First-principles data

NbWGe$_4$ (C2/m) / MACE-MPA-0 (machine-learned potential) / isotropic shear modulus μ (Hill approximation): 107.8 GPa / E$_{VRH}$: 263.6 GPa / Poisson's ratio (Voigt–Reuss–Hill average): 0.223 / aggregate compressional wave velocity V$_P$: 5.549 km/s / isotropic aggregate V$_S$: 3.314 km/s / Debye temperature from elastic constants: 433.4 K
nickel(II) oxide (P4$_2$/mmc) / PBEsol+DMFT / highest long-lived on-site d-electron moment in the paramagnetic (PM) phase: 1.804 μB / highest instantaneous on-site magnetic moment of the d electrons: 1.860 μB
α-triphosphorus pentanitride (C2/c), substitutional selenium impurity at the nitrogen site (SeN) (site 3 of 3), 1 out of 30 / PBEsol (remark: doubtful: two programs disagree under PBEsol) / substitution energy: 4.36 eV
Mg$_2$Y$_3$Au$_3$Zn (Cm), neutral gold vacancy defect (VAu) (next to 2 Mg, 6 Y and 1 Zn), pure-element reservoirs, 27-atom supercell / HSE06 (remark: doubtful: it includes the strain energy of another functional's geometry) / formation energy E$_f$: 2.40 eV